{"formula": "Cu4MnTe4", "sg": "No. 121", "case": "substitutional Fe on the Mn site, 1 in every 4 substituted", "xc": "PET-OMat-S (machine-learned potential)", "substitution energy [eV]": 0.71}
{"formula": "Ga5NAs4", "sg": "Imm2", "xc": "LDA", "density of states within about 0.2 eV of the Fermi level [states/eV per atom]": 0.021}